Calculated properties

According to DFT-PBEsol, GeNi6Pd2Si3 (Pm, no. 6) has a formation energy of -0.54 eV/atom. At the DFT-PBE level, Bi2PbSi (P3m1, no. 156) shows a volume of 29.9 Å³/atom.